First-principles data

DFT-r2SCAN predicts that Ni<sub>6</sub>PtSb (P-6m2) has a density of 11.37 g/cm^3, a signed distance to the hull of all other phases (positive above) of 63 meV/atom, a cohesive energy (E<sub>coh</sub>) of 4.58 eV per atom and a DOS at the Fermi level of 1.35 per eV per atom.

PBE+U predicts that La<sub>2</sub>MnPoO<sub>6</sub> (Fm-3m) has a density of 7.05 g/cm^3 and a DOS at the Fermi level of 0.59 per eV per atom.

r²SCAN+rVV10 predicts that AsCl2F (P-1) has a density of 2.77 g/cm^3 and a cohesive energy (E<sub>coh</sub>) of 2.98 eV per atom.

DFT-r2SCAN predicts that LiGaSn (P6<sub>3</sub>mc) has a density of 5.16 g/cm^3, a signed distance to the hull of all other phases (positive above) of 14 meV/atom, a cohesive energy (E<sub>coh</sub>) of 2.86 eV per atom and a DOS at the Fermi level of 0.067 per eV per atom.

DFT-PBE predicts that Ta2MoRh (Fm-3m) has a density of 14.15 g/cm^3, a cohesive energy (E<sub>coh</sub>) of 7.38 eV per atom and a DOS at the Fermi level of 0.90 per eV per atom.

optB86b-vdW gives PdSi2S5 (Amm2) a density of 2.76 g/cm^3.

rev-vdW-DF2 gives thorium tritelluride (ThTe<sub>3</sub>) (Cmcm) a density of 7.97 g/cm^3 and a DOS at the Fermi level of 0.049 per eV per atom. When ThTe3 (ZrSe3 type, monoclinic, P21/m) is measured, the density is 7.4 g/cm³ (measured density, direct density measurement).

r²SCAN+rVV10 gives Eu<sub>4</sub>BiSbO (I4mm) a density of 7.94 g/cm^3, a signed distance to the hull of all other phases (positive above) of 0 meV/atom, a cohesive energy (E<sub>coh</sub>) of 4.32 eV per atom and a DOS at the Fermi level of 0.08 per eV per atom.

r²SCAN+U predicts that Mn5O8 (C2/m) has a density of 4.86 g/cm^3. In experiments on it, the density is 4.85 g/cm³ (monoclinic, 293 K).

r²SCAN+U predicts that NiTcF<sub>6</sub> (I4/m) has a density of 3.92 g/cm^3 and a signed distance to the hull of all other phases (positive above) of 25 meV/atom.

DFT-r2SCAN gives SrGe2 (Cmmm) a density of 5.03 g/cm^3, a signed distance to the hull of all other phases (positive above) of 52 meV/atom, a cohesive energy (E<sub>coh</sub>) of 3.70 eV per atom and a DOS at the Fermi level of 0.31 per eV per atom.

r²SCAN+U predicts that SrCeScO<sub>4</sub> (Cmc2<sub>1</sub>) has a density of 5.47 g/cm^3 and a signed distance to the hull of all other phases (positive above) of 35 meV/atom.